Simulation summary

- corundum (Al2O3), C dopant on an Al site complexed with an Y dopant on an Al site, charge 0, spin 1/2, about C1 symmetry, nucleus: O with 1 C at 1.38 Å, 2 Al at 1.94 to 2.17 Å and 1 Y at 2.29 Å, 1.38 Å from the atom with the most spin: HSE site-projected net spin of p character (PAW sphere) 0.048 electrons